{"formula": "(110)-oriented BaAl4S7 surface", "sg": "#31", "case": "S termination above Ba, from the bulk band edges", "xc": "r2SCAN", "ionization potential [eV]": 6.32}
{"formula": "LuBiO3", "sg": "C2/c", "case": "(11-1) surface, ending in O over BiO2, from the bulk band edges", "xc": "HSE06", "ionization potential [eV]": 7.25}